Calculated properties

Crystal & Functional & C-O distance in the transition state (breaking bond) [Å] & Magnitude of the transition state's imaginary frequency (rigid slab) [cm-1] & Net Bader charge on the adsorbate in the transition state [e] & Zero-point correction to the forward barrier [eV] \\
\hline
surface decomposition of CH3C(C)O* to CH3CC* + O* on the Al termination of RuAl(100) & rev-vdW-DF2 & 1.80 & 449 & -2.39 & -0.07 \\
elementary step HCO* + * → CH* + O* on Co(0001) & rev-vdW-DF2 & 1.78 & 384 & -1.07 & -0.06 \\
decomposition of adsorbed COH to adsorbed OH and adsorbed atomic carbon on Al/Co-terminated CoAl(110) & rev-vdW-DF2 & 1.87 & 255 & -1.37 & -0.05 \\
the reaction COH* → OH* + C* on N-terminated ε-TaN(10-11) & rev-vdW-DF2 & 1.92 & 355 & -1.43 & -0.06 \\
elementary step CH2CHCH(CH2)O* + * → CH2CHCHCH2* + O* on Ir(111) & rev-vdW-DF2 & 1.93 & 433 & -0.73 & -0.05 \\
the reaction HCHO* → CH2* + O* on Si-terminated C49-TiSi2(021) (axes a < c < b) & rev-vdW-DF2 & 1.72 & 493 & -1.57 & -0.08 \\
splitting of CH2OH* into CH2* + OH* on the mixed nickel/silicon-terminated NiSi(111) surface & rev-vdW-DF2 & 1.90 & 437 & -1.04 & -0.07 \\
elementary step CCO* + * → C2* + O* on Ru(0001) & rev-vdW-DF2 & 1.78 & 506 & -1.38 & -0.09 \\